compound  case  functional  remark  (+2/+1) charge transition level above the Si VBM [eV]  (+2/0) charge transition level above the Si VBM [eV]  (+1/0) charge transition level above the Si VBM [eV]
an O vacancy near the interface of SiO2 on Si(111)  4.5 Å into the amorphous SiO2 from interface 1, at a site bonded to 2 Si  TASK  one site in one model; one charge is only metastable; the same calculation in HSE06 missed its lab check  -0.99  -1.57  -2.15